Computed values

When Mg substituting for In (site 2 of 4) in In4Ga3P3Sb4 (space group P1) (1 in 8) is calculated with GGA-PBEsol (remark: doubtful), the energy of substitution is -0.01 eV.
When a (110)-oriented MgAu₂Bi surface (space group No. 123) (12.1 Å film) is calculated with DFT-LDA, the E_vac − EF is 4.50 eV.
We ran HSE on BaSr5TiO8 (space group P4/mmm) (middle pair) and found that its calculated max. energy gap near EF is 4.105 eV, its calculated HOMO-LUMO gap is 4.105 eV and its defect–defect interaction energy (negative if attractive) is -0.006 eV.
When Bi substituting for Te (site 6 of 6) in Cd5Zn2STe6 (space group P1) (1 in 12) is calculated with HSE, the calculated max. energy gap near EF is 0.842 eV, the calculated HOMO-LUMO gap is 0.000 eV and the maximum site-projected spin moment is 0.264 Bohr magnetons.
We ran HSE on a neutral In-on-Ti antisite defect in TiIn₃ (space group No. 139) (36-atom cell, Ti-rich) (remark: doubtful: it includes the strain energy of another functional's geometry) and found that its formation enthalpy is 1.73 eV.
We ran r²SCAN on a neutral N interstitial in VRh₃ (space group No. 194) (24-atom cell) and found that its average DOS within approximately ±0.4 eV of the Fermi level is 0.725 states/eV per atom.
We ran PET-OMAD-S (machine-learned potential) on WMoAl₂ (space group No. 99) and found that its frequency of the lowest Γ-point optical mode (negative values denote imaginary frequencies) is 164.8 cm⁻¹.
We ran r²SCAN on an In-for-Si substitution (next to 2 Ge and 2 Si) in SnGe₃Si₆ (space group No. 119) (1 in 30) and found that its lattice parameter a is 3.978 Å, its unit-cell edge length c is 28.32 Å, its average of the 4 shortest interatomic distances from the doping site is 2.567 Å and its relative change in volume per atom is 1.170 %.
We ran MACE-MPA-0 (machine-learned potential) on the (10-10) surface of Nb2PdAl3 (space group P63/mmc) (4.5 Å film) and found that its γ_surf is 1.80 J/m².
When the neutral Mn vacancy in potassium hexachloromanganate(II) (space group No. 229) (44-atom cell, from the pure elements) is calculated with MACE-MPA-0 (machine-learned potential), the formation enthalpy is 2.23 eV.
When Sn₂GeSi₂ (space group No. 12) is calculated with r²SCAN, the frequency of the lowest Γ-point optical mode (negative values denote imaginary frequencies) is 42.95 cm⁻¹.
We ran r2SCAN+D3(BJ) on Sr₃Cu₂AgZn₃ (space group No. 190) (remark: doubtful: the cell and its end members may not have kept one structure) and found that its ΔE_mix vs. P6̄2m SrAgZn and P6̄2m SrCuZn is -0.410 meV/atom.
When In8BiAs9 (space group R3m) (far pair) is calculated with TM (remark: doubtful), the total spin magnetic moment of the cell is 0.244 Bohr magnetons and the maximum site-projected spin moment is 0.016 Bohr magnetons.
When Ag₂CuInSe₄ (space group No. 121) is calculated with PET-OMAD-S (machine-learned potential) (remark: without LO-TO splitting), the top zone-centre optical mode is 233 cm⁻¹.
When Pt2Cu5Ge (space group Pbam) is calculated with HSE, the average DOS within approximately ±0.4 eV of the Fermi level is 0.244 states/eV per atom.
We ran r2SCAN+D3(BJ) on O substituting for S in 1T-NbS2 (space group P-3m1) (1 in 18) and found that its energy of substitution is -1.76 eV.